r2SCAN gives ScMg2Au3 (P4/mmm) a mean Bader basin volume (Sc) of 10.7 Å³, a mean Bader basin volume (Mg) of 5.8 Å³ and a mean Bader basin volume (Au) of 28.8 Å³.
r2SCAN predicts that TlCu3Se2 (C2/m) has an elastic constant (C11) of 83.7 GPa, an elastic constant (C12) of 23.0 GPa, an elastic constant (C13) of 37.6 GPa, an elastic constant (C22) of 89.0 GPa, an elastic constant (C23) of 30.7 GPa and an elastic constant (C33) of 56.8 GPa.
r2SCAN gives Ti2CrB2 (P4/mbm) a field gradient Vzz (Ti) of -1.82 ×10²¹ V/m², a field gradient's asymmetry (Ti) of 0.62, a quadrupole coupling size (Ti) of 10.9 MHz, a highest NQR line (Ti) of 2.23 MHz, a field gradient Vzz (Cr) of 4.40 ×10²¹ V/m² and a field gradient's asymmetry (Cr) of 0.00.
r2SCAN+rVV10 predicts that Nb2Se3S (P3m1) has a states at the Fermi level of 0.40 per eV per atom.
r2SCAN gives Ba6SrCa8 (R-3) a log moment slope with log volume of 0.26 and a hydrostatic bulk modulus of 11.6 GPa.
r2SCAN+SOC predicts that MnAuZn4 (P6/mmm) has a magnetic anisotropy constant of -1.86 MJ/m³ and a magnetic anisotropy energy of -1.0 meV per magnetic atom.
r2SCAN predicts that the 155Gd Mössbauer spectrum of Gd3AgO6 (P-1) has a mean isomer shift against a source in SmPd3 of 0.52 mm/s.
r2SCAN predicts that Ta2Mo (I4/mmm) has an interband ε2 (0.5 eV) of 68, an interband ε2 (0.75 eV) of 29, an interband ε2 (1 eV) of 20, an interband ε2 (1.25 eV) of 31, an interband ε2 (1.5 eV) of 25 and an interband ε2 (2 eV) of 21.
r2SCAN predicts that Y3Mg3Ir2Ga (P-62m) has a width of hyperbolic range of 0.00 eV and a mean interband ε2 from 800 to 2500 nm of 38.
r2SCAN+rVV10 gives C10H8BCl2N2 (P-1) a nearest neighbours (C–H) of 1.08 Å, a nearest neighbours (C–N) of 1.35 Å, a nearest neighbours (C–C) of 1.37 Å, a nearest neighbours (B–N) of 1.51 Å and a nearest neighbours (B–Cl) of 1.86 Å.
r2SCAN gives V14MoIr (P4/mmm) a mean Bader basin volume (V) of 12.3 Å³, a mean Bader basin volume (Mo) of 19.0 Å³ and a mean Bader basin volume (Ir) of 22.4 Å³.
r2SCAN gives LiSrRhF6 (P312) a mean Bader basin volume (Li) of 3.0 Å³, a mean Bader basin volume (Sr) of 17.6 Å³, a mean Bader basin volume (Rh) of 11.9 Å³ and a mean Bader basin volume (F) of 15.2 Å³.
r2SCAN predicts that TlCu(SeO4)(OH) (P21/m) has a bulk over shear modulus of 2.17, a longitudinal sound speed of 2.99 km/s, a transverse sound speed of 1.60 km/s, a mean sound speed of 1.79 km/s, a Debye temperature of 222 K and a minimum lattice thermal conductivity of 0.60 W/(m K).
r2SCAN+U gives Tl4Ni7(PO4)6 (Cm) a largest spin moment within a sphere of 1.73 μB.
r2SCAN gives Y6O5F8 (C222) a mean Bader basin volume (Y) of 12.4 Å³, a mean Bader basin volume (O) of 14.9 Å³ and a mean Bader basin volume (F) of 13.6 Å³.
r2SCAN shifted to the HSE06 gap gives LiCaRhH6 (F-43m) an onset of direct absorption at 10 per μm of 5.43 eV, a direct absorption at 589 nm of 0.00 per μm and an efficiency of an ideal solar cell 0.5 μm thick by direct absorption of 0.0 %.
r2SCAN predicts that Rh2InSn2 (Pmmn) has an interband ε2 (3 eV) of 11 and an interband ε2 (5 eV) of 12.
r2SCAN gives Sc3Cu2In4 (C2/m) an electrons per atom (filled shells, Sc 3d) of 1.9, a band centre from the Fermi level (filled shells, Sc 3d) of -1.63 eV, an electrons per atom (filled shells, Cu 3d) of 9.7, a band centre from the Fermi level (filled shells, Cu 3d) of -3.17 eV, an electrons per atom (filled shells, In 5s) of 1.2 and a band centre from the Fermi level (filled shells, In 5s) of -6.09 eV.
GW (G0W0@r2SCAN) predicts that Zn3MoN4 (Pmn21) has a calculated band gap of 3.3 eV.
r2SCAN+rVV10 predicts that C14H13BrO4 (P-1) has a formation energy of -0.2 eV per atom.
r2SCAN gives ScHfAu2 (P4/mmm) a states at the Fermi level per eV per atom of its element (Sc 3d) of 1.10, a states at the Fermi level per eV per atom of its element (Hf 5d) of 1.43 and a states at the Fermi level per eV per atom of its element (Au 5d) of 0.13.
r2SCAN gives Ra3Mo2O6N2 (R-3m) a mean electron effective mass of 1.40 electron masses.
r2SCAN gives Nb3V8W (P3m1) a mean Bader charge (Nb) of 0.49 e, a mean Bader charge (V) of -0.06 e and a mean Bader charge (W) of -0.98 e.
r2SCAN gives Sr2YAsO6 (Fm-3m) a bulk over shear modulus of 1.88, a longitudinal sound speed of 6.99 km/s, a transverse sound speed of 3.90 km/s, a mean sound speed of 4.34 km/s, a Debye temperature of 550 K and a minimum lattice thermal conductivity of 1.5 W/(m K).